Calculated properties

crystal  system  theory  remark  SAM formation energy per molecule vs the unfunctionalized surface and gas-phase precursor (negative if exothermic) [eV]
clean copper (100) surface  ordered monolayer of the thiol C12H10S (R-SH → RS* + ½ H2, R = biphenyl-4-yl), 2-molecule cell, 3.94 molecules/nm²  BEEF-vdW on rev-vdW-DF2 geometries  not checked against measurements; without the metal adatoms that real thiolates bind  -1.71